| crystal | case | functional | remark | mean internuclear distance r of the bonds taking part in the stretch [Å] |
|---|---|---|---|---|
| adsorbate-free Rh(111) | band of the antisymmetric Ti-Cl stretch of Cl bonded to Rh and Ti (one mode per cell) at the reacting site after the step TiCl3* → TiCl2* + Cl* (earlier: TiCl4 dissociates at its bond to Cl), 1.0 nm² surface cell | rev-vdW-DF2 | the product may have lower forms | 2.323 |